Simulation summary

tetragonal ordered PdTe0.5S0.5 (P-4m2, No. 115) by r²SCAN -> net magnetic moment 0.00 μB/atom
orthorhombic AlIn4Li2As3Se4 (Cmc2_1, No. 36) by r2SCAN+rVV10 -> net magnetic moment 0.00 μB/atom
rhombohedral Al4Mg3C4S (R-3m, No. 166) by r²SCAN -> net magnetic moment 0.00 μB/atom
hexagonal NbNaO2 (P6_3/mmc, No. 194) by r2SCAN+rVV10 -> net magnetic moment 0.00 μB/atom
orthorhombic BePt6RhTiSi (Imm2, No. 44) by r²SCAN -> net magnetic moment 0.00 μB/atom
YCdSbTe (P3m1) by HSE -> net magnetic moment 0.00 μB/atom
orthorhombic Re2WB (Cmcm, No. 63) by r²SCAN -> net magnetic moment 0.00 μB/atom
rhombohedral Nb2ScN2 (R-3m, No. 166) by r2SCAN+D4 -> net magnetic moment 0.00 μB/atom
rhombohedral Al4GaZn3 (R-3m, No. 166) by GGA-PBEsol -> net magnetic moment 0.00 μB/atom
orthorhombic OF2 (Imm2, No. 44) by rev-vdW-DF2 -> net magnetic moment 0.00 μB/atom
Heusler InZrCu2 by r2SCAN+rVV10 -> net magnetic moment 0.00 μB/atom
orthorhombic AgKF3 (Pnma, No. 62) by HSE -> net magnetic moment 0.00 μB/atom